DFT results

compound, symmetry, system, method, result
MoAl4C3, P-3m1, -, r²SCAN, energy of formation -0.1 eV/atom
GaInGe2Te, C222_1, (170) face, r2SCAN+rVV10, work function 4.3 eV